| compound | case | theory | remark | binding energy Eb of the iridium 4f7/2 level with respect to the Fermi energy after calibration to one experimental line [eV] | Ir 4f7/2 binding energy shift relative to the substrate peak [eV] | initial-state component of the Ir 4f7/2 binding energy shift with respect to the substrate line [eV] | final-state component of the Ir 4f7/2 CLS (referenced to the substrate line) [eV] |
|---|---|---|---|---|---|---|---|
| Ir(111)-(2×2) with 0.25 ML of O in fcc sites | surface Ir atom (bonded to 9 Ir, and to C of the adsorbate; 1.2 Å below the adsorbate-free surface's top heavy atom) beside the adsorbed product of the step RuCp2 → Ru(C5H5)* + C5H5*, at a coverage of 0.98/nm² | r2SCAN ΔSCF on r2SCAN+rVV10 geometries | its lab check passed, but had no case like this; the product may have lower forms | 60.57 | -0.24 | -0.37 | 0.13 |